Calculated properties

r2SCAN+rVV10 gives an anatase cell of 16 TiO2 units with 1 of its titanium atoms replaced by carbon (stress-free, space group P1, the ideal anatase cell's axes a ≤ b) (remark: this method missed its lab check; the cell is polar, so this may be a frozen ferroelectric's response) a soft-mode frequency along a of 268 cm-1, a soft-mode frequency along b of 250 cm-1, a soft-mode frequency along c of 328 cm-1, a soft-mode share of the ionic permittivity along a of 0.26, a soft-mode share of the ionic permittivity along b of 0.11 and a soft-mode share of the ionic permittivity along c of 0.16.
LDA predicts that perovskite-phase SrTiO3 with Ca occupying 6 of the Sr sites and Zr occupying 6 of the Ti sites in 8 formula units (one special quasirandom structure, stress-free, space group P1, pseudo-cubic axes ordered a ≤ b ≤ c) (remark: the same calculation in r2SCAN+rVV10 missed its lab check; the perovskite cell's tilts and polarity may come from its cation order; the cell is polar, so this may be a frozen ferroelectric's response; omits the quantum motion that keeps real SrTiO3 non-polar) has a soft-mode frequency along a of 60 cm-1, a soft-mode frequency along b of 60 cm-1, a soft-mode frequency along c of 292 cm-1, a soft-mode share of the ionic permittivity along a of 0.44, a soft-mode share of the ionic permittivity along b of 0.10 and a soft-mode share of the ionic permittivity along c of 0.06.
LDA gives an anatase TiO2 supercell of 8 formula units with 2 La and 1 W substituting for Ti (lowest-energy configuration found, zero stress, space group P1, axes of the ideal anatase cell with a ≤ b) (remark: the same calculation in r2SCAN+rVV10 missed its lab check; the anatase cell is probably only metastable; the anatase cell is partly reconstructed) a soft-mode frequency along a of 503 cm-1, a soft-mode frequency along b of 174 cm-1, a soft-mode frequency along c of 162 cm-1, a soft-mode share of the ionic permittivity along a of 0.14, a soft-mode share of the ionic permittivity along b of 0.14 and a soft-mode share of the ionic permittivity along c of 0.16.
r2SCAN+rVV10 gives the Ruddlesden-Popper phase Ba5Ti4O13 (stress-free, space group Fmm2, the ideal Ruddlesden-Popper cell's axes a ≤ b) (remark: this method missed its lab check; the cell is polar, so this may be a frozen ferroelectric's response) a soft-mode frequency along a of 171 cm-1, a soft-mode frequency along b of 171 cm-1, a soft-mode frequency along c of 103 cm-1, a soft-mode share of the ionic permittivity along a of 0.22, a soft-mode share of the ionic permittivity along b of 0.22 and a soft-mode share of the ionic permittivity along c of 0.15.
GGA-PBEsol predicts that perovskite (CaTiO3)_8 containing 1 substitutional Pb at Ca positions (zero stress, Pm, pseudocubic a ≤ b ≤ c) (remark: the same calculation in r2SCAN+rVV10 missed its lab check; the perovskite cell's tilts and polarity may come from its cation order; the cell is polar, so this may be a frozen ferroelectric's response) has a soft-mode frequency along a of 65 cm-1, a soft-mode frequency along b of 92 cm-1, a soft-mode frequency along c of 107 cm-1, a soft-mode share of the ionic permittivity along a of 0.82, a soft-mode share of the ionic permittivity along b of 0.78 and a soft-mode share of the ionic permittivity along c of 0.45.
LDA predicts that an anatase TiO2 supercell of 12 formula units with 4 Zn and 8 Sb substituting for Ti (configuration: lowest energy found, stress: zero, space group: Cm, axes: ideal anatase with a ≤ b) (remark: the same calculation in r2SCAN+rVV10 missed its lab check) has a soft-mode frequency along a of 256 cm-1, a soft-mode frequency along b of 220 cm-1 and a soft-mode frequency along c of 350 cm-1.
LDA predicts that LaLuO3 crystallized in a perovskite lattice (biaxially strained (110) film, ε = -2%, Pnma structure, pseudocubic axes apc ≤ bpc) (remark: the same calculation in r2SCAN+rVV10 missed its lab check; r2SCAN+rVV10 missed a lab check of how strain shifts anatase's soft mode) has a soft-mode frequency along a of 138 cm-1, a soft-mode frequency along b of 138 cm-1, a soft-mode frequency along c of 93 cm-1, a soft-mode share of the ionic permittivity along a of 0.17, a soft-mode share of the ionic permittivity along b of 0.17 and a soft-mode share of the ionic permittivity along c of 0.26.
GGA-PBEsol predicts that rutile TiO2 with 4 P for Ti and 1 Ti vacancy in 16 formula units (lowest arrangement found, stress-free, space group P1, the ideal rutile cell's axes a ≤ b) (remark: the same calculation in r2SCAN+rVV10 missed its lab check; the rutile cell can't hold a distortion that may lower it; the cell is polar, so this may be a frozen ferroelectric's response; undoped rutile TiO2 comes out much too soft) has a soft-mode frequency along a of 78 cm-1, a soft-mode frequency along b of 78 cm-1, a soft-mode frequency along c of 78 cm-1, a soft-mode share of the ionic permittivity along a of 0.17, a soft-mode share of the ionic permittivity along b of 0.13 and a soft-mode share of the ionic permittivity along c of 0.13.
LDA gives perovskite (KTaO3)_8 containing 2 substitutional Nb at Ta positions (1 SQS cell, unstressed, sp. gr. P4mm, apc ≤ bpc ≤ cpc) (remark: the same calculation in r2SCAN+rVV10 missed its lab check; functionals disagree on how polar it is; the cell is polar, so this may be a frozen ferroelectric's response; the soft mode is very sensitive to the pseudopotentials) a soft-mode frequency along a of 39 cm-1, a soft-mode frequency along b of 39 cm-1, a soft-mode frequency along c of 84 cm-1, a soft-mode share of the ionic permittivity along a of 0.79, a soft-mode share of the ionic permittivity along b of 0.79 and a soft-mode share of the ionic permittivity along c of 0.28.
r2SCAN+rVV10 predicts that an anatase TiO2 supercell of 12 formula units with 4 Zn and 8 Ta substituting for Ti (minimum-energy configuration among those examined, no residual stress, sp. gr. P-1, anatase parent-cell axes (a ≤ b)) (remark: this method missed its lab check) has a soft-mode frequency along a of 239 cm-1, a soft-mode frequency along b of 181 cm-1, a soft-mode frequency along c of 158 cm-1, a soft-mode share of the ionic permittivity along a of 0.12, a soft-mode share of the ionic permittivity along b of 0.11 and a soft-mode share of the ionic permittivity along c of 0.16.
LDA gives 2 B_Mg + 2 N_O in 16-formula-unit rock-salt MgO (lowest arrangement found, stress-free, space group Cc, pseudocubic axes a ≤ b ≤ c) (remark: the same calculation in r2SCAN+rVV10 missed its lab check; the rock-salt cell is probably only metastable) a soft-mode frequency along a of 388 cm-1, a soft-mode frequency along b of 418 cm-1, a soft-mode frequency along c of 189 cm-1, a soft-mode share of the ionic permittivity along a of 0.18, a soft-mode share of the ionic permittivity along b of 0.15 and a soft-mode share of the ionic permittivity along c of 0.18.
r2SCAN+rVV10 gives a rutile TiO2 supercell (16 formula units) with 1 Sc and 1 P substituting for Ti atoms (lowest-energy supercell configuration found, free of stress, orthorhombic Fmm2, axes of the undistorted rutile cell, a ≤ b) (remark: this method missed its lab check; functionals disagree on whether it's polar; the cell is polar, so this may be a frozen ferroelectric's response; undoped rutile TiO2 comes out much too soft) a soft-mode frequency along a of 44 cm-1, a soft-mode frequency along b of 44 cm-1, a soft-mode frequency along c of 37 cm-1, a soft-mode share of the ionic permittivity along a of 0.34, a soft-mode share of the ionic permittivity along b of 0.34 and a soft-mode share of the ionic permittivity along c of 0.71.
r2SCAN+rVV10 predicts that perovskite SrTiO3 with 4 Ba for Sr in 8 formula units (one quasi-random cell, (110) film at -2% biaxial strain, space group Ama2, pseudocubic axes a ≤ b) (remark: this method missed its lab check; for one orientation of the dopants; the cell is polar, so this may be a frozen ferroelectric's response; r2SCAN+rVV10 missed a lab check of how strain shifts anatase's soft mode; omits the quantum motion that keeps real SrTiO3 non-polar) has a soft-mode frequency along a of 167 cm-1, a soft-mode frequency along b of 167 cm-1, a soft-mode frequency along c of 113 cm-1, a soft-mode share of the ionic permittivity along a of 0.27, a soft-mode share of the ionic permittivity along b of 0.27 and a soft-mode share of the ionic permittivity along c of 0.17.
r2SCAN+rVV10 gives a perovskite-type CaTiO3/CaHfO3 superlattice with (111) interfaces ((2,2) stacking, σ = 0, Pc, pseudocubic setting, a ≤ b ≤ c) (remark: this method missed its lab check) a soft-mode frequency along a of 96 cm-1, a soft-mode frequency along b of 121 cm-1, a soft-mode frequency along c of 121 cm-1, a soft-mode share of the ionic permittivity along a of 0.13, a soft-mode share of the ionic permittivity along b of 0.21 and a soft-mode share of the ionic permittivity along c of 0.21.
LDA predicts that (Mg, Ta) co-doped SrZrO3 perovskite (1 Mg and 2 Ta on Zr sites per 8 f.u.) (stress-free P-1 structure, most stable ordering found, pseudocubic frame with a ≤ b ≤ c) (remark: the same calculation in r2SCAN+rVV10 missed its lab check) has a soft-mode frequency along a of 89 cm-1, a soft-mode frequency along b of 79 cm-1, a soft-mode frequency along c of 142 cm-1, a soft-mode share of the ionic permittivity along a of 0.11, a soft-mode share of the ionic permittivity along b of 0.10 and a soft-mode share of the ionic permittivity along c of 0.16.
LDA predicts that rutile TiO2 with 1 Gd_Ti and 1 H_i per 16-f.u. cell (lowest in energy of the arrangements tried, relaxed to σij = 0, P1 space group, indexed on the ideal rutile cell with a ≤ b) (remark: the same calculation in r2SCAN+rVV10 missed its lab check; the rutile cell can't hold a distortion that may lower it; the cell is polar, so this may be a frozen ferroelectric's response; undoped rutile TiO2 comes out much too soft) has a soft-mode frequency along a of 158 cm-1, a soft-mode frequency along b of 95 cm-1, a soft-mode frequency along c of 77 cm-1, a soft-mode share of the ionic permittivity along a of 0.24, a soft-mode share of the ionic permittivity along b of 0.13 and a soft-mode share of the ionic permittivity along c of 0.15.